Simulation summary

Within r2SCAN+rVV10, the reaction O-H* + HfCpCl3 → O-Hf(C5H5)Cl2* + HCl (HfCpCl3 = trichloro(cyclopentadienyl)hafnium) at a full inhibitor layer of acetylacetone (enol) (bound by Hacac + OH* → C5H7O2* + H2O; 3.3 per nm²) on amorphous HfO2 with 6.7 OH per nm² (1.19 nm² cell) (remark: a surface atom is drawn up, over an unknown barrier; an unconfirmed saddle; one patch of a glass that a learned potential made) is found to have a reacting H-Cl distance at the transition state of 1.30 angstrom, a reacting Hf-O distance at the transition state of 1.90 angstrom, a reacting O-H distance at the transition state of 2.25 angstrom and a reacting Hf-Cl distance at the transition state of 4.04 angstrom.
Within r2SCAN+rVV10, the reaction O-H* + MoO2Cl2 → O-MoO2Cl* + HCl at a full inhibitor layer of 3-hexyne (bound by hexyne + H* → C6H11*; 2.8 per nm²), less one molecule per cell, on wurtzite-type CoO(0001) surface with a bridging OH coverage of 5.7 nm⁻² (model of the native oxide of Co) (surface cell area 1.40 nm²) is found to have a reacting H-Cl distance at the transition state of 1.50 angstrom, a reacting Mo-O distance at the transition state of 1.89 angstrom, a reacting O-H distance at the transition state of 1.25 angstrom and a reacting Mo-Cl distance at the transition state of 3.31 angstrom.